CdK2SiTe4 (space group I-42m), 33% unlike-species pairs, I-42m ordering by PET-MAD-S 1.6 (machine-learned potential) => formation energy -0.71 eV/atom
intermetallic Cu7PtIn (space group Imm2) by MACE-MPA-0 (machine-learned potential) => formation energy -0.06 eV/atom
intermetallic Ta2VMn3 (space group P6_3/mmc) by DFT-PBEsol => formation energy -0.25 eV/atom
RbNbP2O8 (space group C2/m) by hybrid DFT (HSE06) => formation energy -2.59 eV/atom
Pb2CdSnSe4 (lead cadmium tin selenide) (space group Cmmm) by DFT (r2SCAN) => formation energy -0.57 eV/atom
Ag2SbAlTe4 (space group C2) by PET-OMat-S (machine-learned potential) => formation energy -0.17 eV/atom
Cu6MnO8 (copper manganese oxide) (space group Fm-3m) by DFT (LDA) (remark: doubtful: it includes the strain energy of another functional's geometry) => formation energy -0.97 eV/atom
Sn3Cd3S4Se2 (space group C2/m) by MACE-MPA-0+D3(BJ) (machine-learned potential) => formation energy -0.56 eV/atom
intermetallic Co7Ni2 (space group P-31m) by DFT-PBEsol => formation energy 0.01 eV/atom
intermetallic Ag12AuIn3 (space group P4/mmm) by SOGGA => formation energy -0.07 eV/atom
intermetallic TaRhCu4 (space group F-43m) by optB86b-vdW => formation energy -0.12 eV/atom
CuNi3Sn3 (space group Cm) by DFT (r2SCAN) => formation energy -0.06 eV/atom